r²SCAN+rVV10 gives the reaction Si-C + CH3OH → Si-OCH3 + H-C of one molecule with one Si-C bond in a-SiCN:H with 39 at.% H (modeled as Si36N22C28H54) (at the saddle point for one representative bond, initial d(Si–C) = 1.9 Å, attacked Si bound to 1 N + 3 C, leaving C to 1 H + 3 Si, initial angles to the bond at C = 104°, 110°, 121°) (remark: the glass is a bond-switching model) an imaginary normal-mode frequency with the remainder of the glass matrix immobilized of 463 cm⁻¹, an internuclear distance r between the attacked silicon and the leaving carbon of 2.26 angstrom, a Si–O distance (attacked atom to the molecule's O) of 1.84 angstrom, a d(O_molecule–H_transferred) of 1.46 angstrom and a distance of the transferred hydrogen atom from the leaving carbon atom of 1.21 angstrom.
r²SCAN+rVV10 gives the reaction Si-CH3 + H2O → Si-OH + CH4 of one molecule with one Si-CH3 bond in porous organosilicate glass (SiCOH) with two methyl groups to three Si (modelled as Si27C18O45H54) (at one 1.84 Å bond picked as typical, with the attacked Si bonded to 3 O and 1 C, and the leaving C to 3 H and 1 Si at angles of 111°, 111° and 112° to the bond, at the transition state) (remark: the glass is a bond-switching model) an imaginary normal-mode frequency with the remainder of the glass matrix immobilized of 1131 cm⁻¹, an internuclear distance r between the attacked silicon and the leaving carbon of 2.19 angstrom, a Si–O distance (attacked atom to the molecule's O) of 1.84 angstrom, a d(O_molecule–H_transferred) of 1.23 angstrom and a distance of the transferred hydrogen atom from the leaving carbon atom of 1.35 angstrom.